DFT results

RPBE ΔSCF on r2SCAN+rVV10 geometries run on bare Cu(100) surface, surface Cu atom (bonded to 8 Cu, and to O of the adsorbate; 0.1 Å above the adsorbate-free surface's top heavy atom; one of 4 alike) beside reacted O3 (split into O (on Cu) and O2 (on Cu)), adsorption density 0.99 nm⁻² (remark: other products may be lower) finished: Cu 2p3/2 XPS peak position on a Fermi-referenced binding-energy scale calibrated with one measured line = 932.32 eV, ΔEB(Cu 2p3/2) relative to the substrate line = -0.49 eV